F-modified a-InGaZnO4 (O → 2 F, 7.7 per nm²), initially bare, recoil ejection of InF from the surface, kick along the outward normal to the group InF as a whole with ligands that it shared with its neighbours, which has 2 In-O, 3 In-F and 1 F-Zn bonds to the surface and whose In lies 1.78 Å below the highest atom, 1.16 nm² cell at 0 K
functional: r²SCAN
remark: a learned potential made the glass
mean Bader charge of the F bonded to it (before the kick): -0.75 e
mean Bader charge of the O bonded to it (before the kick): -1.25 e
mean Bader charge of the Zn bonded to it (before the kick): 1.40 e